First-principles data

C dangling bond (backed by three Si) with added SH near the interface of Al2O3 on 4H-SiC(0001), 1.1 Å deep in 4H-SiC, interface 2, C-face (000-1) 4H-SiC/Al2O3
functional: HISS
remark: one site in one model; the site was built around H, so may be tight; a lower structure may be missing; the passivant doesn't stay bonded at the defect; the defect moves or rebonds away from this site; its depth differs with its charge; not checked against measurements
binding energy of SH at the defect relative to a free SH radical (positive if bound), same charge -1 before and after: -1.00 eV
binding energy (positive if bound) relative to a free SH radical (Fermi level at the CBM of 4H-SiC): -0.69 eV

Ga dangling bond (backed by three N) with added SH near the interface of Al2O3 on Al0.25Ga0.75N(0001), 0.8 Å deep in Al0.25Ga0.75N, interface 1, Ga-face (0001) Al0.25Ga0.75N/Al2O3
functional: HISS
remark: one site in one model; the site was built around H, so may be tight; a lower structure may be missing; the passivant also bonds to other atoms; a nearby site is lower; a lower state of another sort isn't counted; its depth differs with its charge; not checked against measurements
SH removal energy to a free SH radical with EF at the Al0.25Ga0.75N valence-band maximum: 1.26 eV

C dangling bond (backed by three Si, a C adatom over a second-layer C) with added SH near the interface of SiO2 on the polar faces of 4H-SiC, in a-SiO2 0.4 Å from interface 1, the Si-face 4H-SiC(0001)/a-SiO2 interface
functional: HISS
remark: one site in one model; the site was built around H, so may be tight; a lower structure may be missing; the passivant also bonds to other atoms; the defect moves or rebonds away from this site; not checked against measurements
binding energy of SH at the defect relative to a free SH radical (positive if bound), same charge +1 before and after: 1.93 eV
binding energy (positive if bound) relative to a free SH radical (Fermi level at the VBM of 4H-SiC): 2.99 eV
binding energy (positive if bound) relative to a free SH radical (Fermi level at mid-gap of 4H-SiC): 1.93 eV

SH added to a Si dangling bond backed by two N and one O, near the interface between Si2N2O and the (001) face of Si, at a depth of 3.4 Å in amorphous Si2N2O from interface 2
functional: HISS
remark: one site in one model; the site was built around H, so may be tight; a lower structure may be missing; its depth differs with its charge; not checked against measurements
binding energy of SH at the defect relative to a free SH radical (positive if bound), same charge 0 before and after: 1.40 eV
binding energy (positive if bound) relative to a free SH radical, Fermi level at the VBM of Si: -0.59 eV
Eb (>0 bound, free SH radical reference) at midgap EF of Si: 0.11 eV
Eb (>0 bound, free SH radical reference) with EF at the CBM of Si: 0.82 eV

Si dangling bond (backed by two Si and one Ge) with added SH near the interface of HfO2/SiO2 on Si0.75Ge0.25(001) strained to Si, 0.5 Å into the Si0.75Ge0.25 from interface 1, its upper (001) face against SiO2
functional: HSE06
remark: one site in one model; the site was built around H, so may be tight; a lower structure may be missing; its depth differs with its charge; not checked against measurements
binding energy of SH at the defect relative to a free SH radical (positive if bound), same charge 0 before and after: 3.19 eV
SH removal energy to a free SH radical with EF at the Si0.75Ge0.25 valence-band maximum: 3.19 eV
energy released on binding a free SH radical, Fermi level at the middle of the Si0.75Ge0.25 band gap: 3.19 eV
SH binding energy (positive = bound), free-radical reference, Fermi level at the bottom of the Si0.75Ge0.25 conduction band: 2.84 eV

near-interface Si dangling bond (3 × N back bonds) with SH added, Si3N4 on polar GaN faces, a-Si3N4/GaN(000-1) N-face, interface 2, 1.0 Å into the a-Si3N4
functional: HSE06
remark: one site in one model; the site was built around H, so may be tight; a lower structure may be missing; the passivant also bonds to other atoms; the passivant doesn't stay bonded at the defect; the defect moves or rebonds away from this site; not checked against measurements
energy released on binding a free SH radical, Fermi level at the middle of the GaN band gap: 2.64 eV